DFT results

Compound; Symmetry; System; Theory; Result; experiment
Bi8In3Nb4SbO28; P2/m; -; HSE06 hybrid DFT; theoretical energy band gap 1.61 eV; -
Bi4Te5Se; C2/m; -; r²SCAN+rVV10; "Wulff shape elongation 1.22; particle flatness (Wulff model) 1.44; surface area fraction of the dominant form on the equilibrium crystal shape 36 %; ⟨γ⟩_Wulff 0.301 J m-2; formation energy of a 5-nanometer particle -0.117 eV per atom; Wadell sphericity of the Wulff polyhedron 0.88"; -
Cu15CdGa4; P4/mmm, tetragonal; -; r2SCAN meta-GGA; mean atomic volume 12.4 Å³/atom; -
Mn2B3; Cmcm, orthorhombic; (131) surface; r2SCAN meta-GGA; adsorption energy E_ads of O at the r2SCAN level -0.99 eV; -
ordered Mg0.5Zn1.5Ga; Immm, orthorhombic; -; r²SCAN+rVV10; "shear modulus μ 24 GPa; Young's modulus E 64 GPa"; -
UHf4C5; R-3m, rhombohedral; -; r2SCAN meta-GGA; "density 12.88 g cm⁻³; formation energy ΔEcp relative to the most competing phases 10 meV/atom; crystal binding energy relative to isolated atoms 7.81 eV per atom; N(EF) 0.24 per eV per atom"; -
ordered Mg0.8Zn0.2Se; R3m, rhombohedral; -; r²SCAN+U, scaled to measurement; photoluminescence (PL) emission energy of divalent manganese from r2SCAN with a Hubbard U correction 2.34 eV; -
ScGaO3; Pm-3m, cubic; -; r2SCAN meta-GGA; "shear modulus μ 104 GPa; Young's modulus E 268 GPa"; -
antifluorite sodium oxide; -; -; r2SCAN meta-GGA; "density 2.48 g cm⁻³; crystal binding energy relative to isolated atoms 3.02 eV per atom"; density 2.395 g/cm³, cohesive energy 879.04 kJ/mol (atomization enthalpy from thermochemical formation enthalpies)
AgCuZnSnTe4; I-4, tetragonal; (101) surface; r²SCAN+rVV10; surface formation energy 0.49 J m-2; -
barium antimonate; P-31m, trigonal; -; HSE06 hybrid DFT; "theoretical minimum direct band gap 5.01 eV; theoretical Eg^SOC 4.93 eV; density 5.58 g cm⁻³; formation energy ΔEcp relative to the most competing phases -181 meV/atom"; -
Sr2Zn5Ga3; P4mm; -; r²SCAN, at 300 K with vibrations; r2SCAN volume at room temperature including vibrational effects 20.48 Å³/atom; -
ordered ZnSe0.25S0.75; P-43m, cubic; -; HSE06 hybrid DFT; "theoretical minimum direct band gap 3.04 eV; theoretical Eg^SOC 2.98 eV"; -
Bi3InS6; P2_1/m, monoclinic; -; r2SCAN meta-GGA; "density 5.79 g cm⁻³; formation energy ΔEcp relative to the most competing phases 41 meV/atom; crystal binding energy relative to isolated atoms 3.15 eV per atom"; -
ZnGa; Cmcm, orthorhombic; -; r2SCAN meta-GGA; E_f 0.05 eV per atom; -
rhombohedral antimony telluride; -; (0001) surface; r²SCAN+D4; ionisation energy 5.12 eV; -
ErPd3S4; Pm-3n, cubic; -; r2SCAN meta-GGA; mean atomic volume 18.4 Å³/atom; -
CdNbOF5·4H2O; P2_1, monoclinic; -; r²SCAN+U+rVV10; E_f -1.85 eV per atom; -
Sr14Sn3As12; R3; -; r²SCAN+rVV10; "density 4.85 g cm⁻³; formation energy ΔEcp relative to the most competing phases -23 meV/atom; crystal binding energy relative to isolated atoms 3.80 eV per atom"; -
aluminum arsenate; Pbcn, orthorhombic; -; r2SCAN meta-GGA; "shear modulus μ 177 GPa; Young's modulus E 430 GPa"; -
ScInTe3; R3m, rhombohedral; -; r²SCAN+rVV10; theoretical energy band gap 0.83 eV; -
half-Heusler ZrNiPb; -; -; r²SCAN+rVV10; "density 10.08 g cm⁻³; formation energy ΔEcp relative to the most competing phases -116 meV/atom; crystal binding energy relative to isolated atoms 5.17 eV per atom"; -
MgTiPt2; P4/mmm, tetragonal; -; r2SCAN meta-GGA; "shear modulus μ 85 GPa; Young's modulus E 216 GPa"; -
Ga2Te3; Cc; (010) surface; r²SCAN+rVV10; surface formation energy 0.43 J m-2; -
zinc-blende beryllium telluride; -; -; G₀W₀@r²SCAN (with r²SCAN's spin-orbit coupling added); "theoretical minimum direct band gap (G0W0+SOC) 4.75 eV; theoretical G0W0+SOC direct–fundamental gap difference 1.79 eV"; -
pirquitasite (silver zinc tin sulfide); I-4, tetragonal; -; r2SCAN meta-GGA; "density 4.77 g cm⁻³; formation energy ΔEcp relative to the most competing phases -12 meV/atom; crystal binding energy relative to isolated atoms 3.28 eV per atom"; density 4.822 g/cm³ (pirquitasite, calculated from X-ray cell, X-ray diffraction)
MnCo3Si4; R3, rhombohedral; -; r2SCAN meta-GGA; "maximum local magnetic moment 0.60 μB; saturation magnetisation μ_0M_s 0.27 T; spin polarization ratio at the Fermi energy (absolute value) 40 %; energy by which FM order is favored over the best competing order 27 meV per magnetic atom"; -
Ba3Rh4Sn4; I-43m, cubic; (411) surface; r2SCAN meta-GGA; surface formation energy 0.88 J m-2; -
3C-silicon carbide; -; wavelength: 589; HSE06 with independent particles, at 589 nm; "refractive index n at 589 nm from the HSE06 band structure (below the direct band gap) 2.50; HSE06 birefringence at 589 nm (if below the direct band gap) 0.000"; -
Er2GeS; I41/amd; neutral S vacancy, S-rich; r2SCAN meta-GGA; E_f 5.22 eV; -
Zr8N7; C2/m, monoclinic; N_i center; r2SCAN meta-GGA; "single-atom nitrogen binding energy in the host 3.37 eV; relaxation volume of one N interstitial -0.4 Å^3; difference in total cell magnetic moment (with minus without one interstitial N atom) 0.00 μB"; -
YbAgSn; P-6m2, hexagonal; -; r²SCAN+rVV10; "shear modulus μ 40 GPa; Young's modulus E 101 GPa"; -